Calculated properties

crystal, space group, theory, energy of formation [eV/atom]
Cs3Cl2Br, "P-6m2, No. 187", PET-OMat-S (machine-learned potential), -2.02